Within PBEsol+DMFT, TiOF in P41212 is found to have a largest lasting moment of a d shell in the paramagnet of 0.924 μB, a largest instantaneous moment of a d shell of 1.311 μB and a mass enhancement of the quasiparticles of 4.972.
cubic Ba2SrFeO6 in Fm-3m was studied in PBEsol+DMFT, where its largest lasting moment of a d shell in the paramagnet equals 2.694 μB and its largest instantaneous moment of a d shell equals 2.985 μB.
Sc2CrAu9 in P4/mmm was studied in PBEsol+DMFT, where its largest lasting moment of a d shell in the paramagnet equals 4.585 μB and its largest instantaneous moment of a d shell equals 4.633 μB.
TiAgAl3 in P3m1 was studied in PBEsol+DMFT, where its largest lasting moment of a d shell in the paramagnet equals 0.267 μB, its largest instantaneous moment of a d shell equals 1.712 μB and its mass enhancement of the quasiparticles equals 1.171.
tetragonal Fe2PtAl3 in P4/mmm (-2% uniaxial strain along [100]) was studied in PBEsol+DMFT, where its largest lasting moment of a d shell in the paramagnet equals 0.350 μB, its largest instantaneous moment of a d shell equals 1.643 μB and its mass enhancement of the quasiparticles equals 1.451.
monoclinic SiMnSe4 in C2/m (-0.5% biaxial strain in the (100) plane) was studied in PBEsol+DMFT, where its largest lasting moment of a d shell in the paramagnet equals 3.121 μB and its largest instantaneous moment of a d shell equals 3.360 μB.
MnFe4Co4Ni in P4mm was studied in PBEsol+DMFT, where its largest lasting moment of a d shell in the paramagnet equals 1.749 μB and its largest instantaneous moment of a d shell equals 2.376 μB.
tetragonal Sc2FeRuCo4C2 in I4/mmm was studied in PBEsol+DMFT, where its largest lasting moment of a d shell in the paramagnet equals 0.779 μB, its largest instantaneous moment of a d shell equals 1.854 μB and its mass enhancement of the quasiparticles equals 1.914.